Simulation summary

r2SCAN meta-GGA gives MgCr3O7 in R-3 a magnetic moment of 0.55 μB/atom.
r2SCAN meta-GGA gives 3C-SiC in F-43m, no. 216 an energy relative to the R3m structure of 0.07 meV/atom.